Computed values

PBE run on InGa3As4 (P-43m), neutral As vacancy, 32-atom cell finished: computed largest energy gap near the Fermi level = 0.485 eV, computed E_gap (HOMO-LUMO) = 0.000 eV; vs observed: In0.25Ga0.75As (alloy, F-43m): band gap 1.18 eV (film, strained on GaAs, optical measurement)
PBE+U run on Cd3Zn2S3Se2(11-20) slab (R3m), 8.1 Å film (remark: doubtful: it includes the strain energy of another functional's geometry) finished: γ_surf = 0.27 J/m^2